r2SCAN+rVV10 predicts that CsK₂Cd₂Cl₇ [I4/mmm] has a mean Cs Bader volume of 36.0 Å³, a mean K Bader volume of 23.0 Å³, a mean Cd Bader volume of 15.2 Å³ and a mean Cl Bader volume of 32.4 Å³.

DFT (r2SCAN) predicts that Sc₂Ir₃Ga [P6₃/mmc] has a bare plasma frequency ω_pl of 2.81 eV, a square root of the mean-square Fermi velocity of 3.40 ×10⁵ m/s, a ρλ of 23.7 ×10⁻¹⁶ Ω m², a minimum plasma frequency of 2.68 eV, a largest principal plasma frequency of 3.06 eV and a ρλ product along the best axis of 22.8 ×10⁻¹⁶ Ω m².

hybrid DFT (HSE06) gives C₃₄H₃₅N₃O₂ [P1] a theoretical smallest direct gap of 3.97 eV and a theoretical E_g^SOC of 3.97 eV.

DFT (r2SCAN) gives Ag₄AuZn₄ [I4/mmm] a formation energy per atom of -0.07 eV per atom.